compound & symmetry & theory & computed VBM–CBM gap [eV] & experimental value \\
\hline
tetragonal PdSi & P4/nmm & TM & 0.00 & PdSi (B31, Pnma): band gap = 0 eV (a metal, no gap) \\